DFT results

Compound & Space group & Case & Method & Remark & Result & expt. \\
\hline
tetragonal rutile SnO$_{2}$ & - & (110) surface plane, film thickness 16.8 Å & SCAN & - & ionization potential (IP) 7.71 eV & SnO2 (P42/mnm): ionisation energy 7.9 eV (valence band maximum relative to vacuum) \\
TiCrCN & #160 & - & GGA-PBE & not the ground state & DOS within ~0.4 eV of E$_{F}$ 0.589 states/eV per atom; electron spin polarization in an energy window around E$_{F}$ 38.35 %; highest spin moment of any atom 1.932 μ_B & - \\